Formula, Symmetry, Case, Method, Remark, Result
PdIn2, I4/mcm, "neutral In vacancy, 24-atom cell", PBEsol, -, electronic DOS in a window of about ±0.4 eV centered on the Fermi energy 0.407 states/eV per atom
NbCuSe₂, No. 186, "neutral Cu self-interstitial (Cuᵢ), 32 atoms/cell", rVV10, -, electronic DOS in a window of about ±0.4 eV centered on the Fermi energy 0.242 states/eV per atom
B2 MnPd, Pm-3m, "Ag substituting for Pd, 1 in 16", HSE03, -, electronic DOS in a window of about ±0.4 eV centered on the Fermi energy 0.384 states/eV per atom; total spin moment per cell 0.000 μB
6R-TaS₂, No. 160, "Cu-on-Ta substitution (Cu_{Ta}) (site 1 of 2), 1 in every 8 substituted", HSE06, -, electronic DOS in a window of about ±0.4 eV centered on the Fermi energy 0.365 states/eV per atom
Y₃AgIn₅, No. 157, "neutral H interstitial (Hᵢ), 27 atoms/cell", LDA, -, electronic DOS in a window of about ±0.4 eV centered on the Fermi energy 0.442 states/eV per atom
ordered Ta₀.₇₅Nb₀.₂₅Co₃, No. 187, "neutral Ta antisite on the Co site (Ta_{Co}) (next to 8 Co, 1 Nb and 3 Ta), 48 atoms/cell", r2SCAN+rVV10, -, electronic DOS in a window of about ±0.4 eV centered on the Fermi energy 0.832 states/eV per atom
Fe₅Co₃Pt₈, No. 6, "Ru-on-Fe substitution (Ru_{Fe}) (site 3 of 5), 1 in every 10 substituted", r2SCAN, -, electronic DOS in a window of about ±0.4 eV centered on the Fermi energy 0.588 states/eV per atom; spin polarisation near the Fermi level -34.34 %; total spin moment per cell 48.25 μB; largest single-site spin moment (m_max) 3.388 μB
TaRu₃Si₂, No. 123, -, OFR2, "doubtful: the average over energy may be far from the value at the Fermi level itself, and can even change the other way", electronic DOS in a window of about ±0.4 eV centered on the Fermi energy 0.524 states/eV per atom